Calculated properties

GeS2 [I-42d], -1% equibiaxial strain in (100) by MS0 => harmonic average of the effective mass of holes over crystal directions 0.726 mₑ
In4GaScAs6 [Pmm2] by vdW-DF => harmonic average of the effective mass of holes over crystal directions 0.247 mₑ
C10H8N2S2 [P21/c], at 4.5 GPa by HSE06+D3 (remark: doubtful) => harmonic average of the effective mass of holes over crystal directions 0.963 mₑ
alpha-NaCoO2, -1% strain applied along the [1-100] axis by GGA-PBEsol (remark: doubtful) => harmonic average of the effective mass of holes over crystal directions 4.125 mₑ
C3H6N10O3 [P1], under an applied pressure of 8 GPa by mBEEF => harmonic average of the effective mass of holes over crystal directions 1.894 mₑ
Cs2NaCoC6N6 [Fm-3m], +2.4% equibiaxial strain in (001) by GGA-PBEsol (remark: doubtful) => harmonic average of the effective mass of holes over crystal directions 4.654 mₑ
CaBeSbH [P3m1] by TASK => harmonic average of the effective mass of holes over crystal directions 0.290 mₑ
HfSiO4 [I41/amd], -1.5% strain applied along the [110] axis by GGA-PBEsol => harmonic average of the effective mass of holes over crystal directions 2.268 mₑ, elastic strain energy 1.295 meV per atom, σ_uniaxial (tensile > 0) -2.473 GPa
WOBr4 [I4], (001) in-plane biaxial strain of -2.25%, no out-of-plane cell relaxation by LDA (remark: doubtful) => harmonic average of the effective mass of holes over crystal directions 0.375 mₑ, elastic strain energy 4.466 meV per atom, mean biaxial stress (tension positive) -1.482 GPa
Ga7AlS8 [P3m1], +1% equibiaxial strain in (0001) by r2SCAN+D3(BJ) => harmonic average of the effective mass of holes over crystal directions 0.605 mₑ, elastic strain energy 1.985 meV per atom, mean biaxial stress (tension positive) 1.452 GPa
Cd6S5Se [R3m] by r²SCAN => harmonic average of the effective mass of holes over crystal directions 0.433 mₑ
Ta3NbO10 [Cm], +0.8% equibiaxial strain in (001) by GGA-PBEsol (remark: doubtful) => harmonic average of the effective mass of holes over crystal directions 2.197 mₑ
NaSbF6 [Fm-3m] by r2SCAN+SOC (remark: doubtful) => harmonic average of the effective mass of holes over crystal directions 4.839 mₑ
RbTaBr6 [R-3m] by LDA (remark: doubtful: the result may owe much to the strain of another method's geometry) => harmonic average of the effective mass of holes over crystal directions 1.805 mₑ
Mg2PbCl6 [P-31m], +3% equibiaxial strain in (0001) by GGA-PBEsol (remark: doubtful) => harmonic average of the effective mass of holes over crystal directions 1.100 mₑ
AlN, +3.38% [11-20]/[1-100] shear strain by HLE17 => harmonic average of the effective mass of holes over crystal directions 0.762 mₑ
Ca2ZrTiN4 [P4mm] by GGA-PBEsol => harmonic average of the effective mass of holes over crystal directions 0.481 mₑ
AgH2OCl [Pmma], +1% biaxial strain in the (001) plane by LDA (remark: doubtful) => harmonic average of the effective mass of holes over crystal directions 1.001 mₑ
Ga4TeSe3 [P63mc], +1.5% uniaxial strain along [1-100], other dimensions held by r2SCAN+D4 => harmonic average of the effective mass of holes over crystal directions 0.222 mₑ
Mg2Zn3S5 [Imm2] by MVS => harmonic average of the effective mass of holes over crystal directions 0.581 mₑ
KSnAs [P63mc], +2% equibiaxial strain in (10-10) by r²SCAN => harmonic average of the effective mass of holes over crystal directions 0.382 mₑ, elastic strain energy 4.284 meV per atom, mean biaxial stress (tension positive) 1.077 GPa
HgCoC4N4Se4 [I-4], (001) in-plane biaxial strain of +1.6%, no out-of-plane cell relaxation by GGA-PBEsol (remark: doubtful: it relaxed to a cell whose proportions differ from the given one's by over 8%) => harmonic average of the effective mass of holes over crystal directions 2.111 mₑ, maximum site-projected spin moment 2.257 Bohr magnetons, elastic strain energy 0.786 meV per atom, mean biaxial stress (tension positive) 0.343 GPa
ZnTe, +1.12% [110]/[001] shear strain by SG4 => harmonic average of the effective mass of holes over crystal directions 0.187 mₑ, elastic strain energy 0.327 meV per atom, tangential stress 0.350 GPa [experimental value: unstrained ZnTe (F-43m): hole mass = 0.6 m_e (300 K)]
CdHgZn2Te4 [Pm], -1.2% equibiaxial strain in (001) by r²SCAN => harmonic average of the effective mass of holes over crystal directions 0.201 mₑ, elastic strain energy 2.346 meV per atom, mean biaxial stress (tension positive) -0.943 GPa